DFT results

| Compound | Space group | Functional | Remark | Compression modulus [GPa] |
|---|---|---|---|---|
| ZnBr3 | C2 | vdW-DF2 | doubtful: it relaxed to a cell whose proportions differ from the given one's by over 8% | 12 |